Simulation summary

r2SCAN+rVV10 gives MgCp2 adsorbed on Mo(110), with half a layer of O in threefold hollows (2×1) (molecular adsorption, coverage 0.89 nm⁻²) (remark: partly dissociated, with a bond stretched by over 18%) a shortest C(adsorbate)-Mo(surface) bond length of 2.40 Å, a shortest H(adsorbate)-Mo(surface) bond length of 2.12 Å, a shortest Mg(adsorbate)-O(surface) bond length of 2.05 Å, a largest Mg-C bond length change, adsorbed minus free molecule of 1.309 Å, a largest change in d(C–C) from the free to the adsorbed molecule of -0.046 Å and a largest C-H bond length change, adsorbed minus free molecule of 0.024 Å.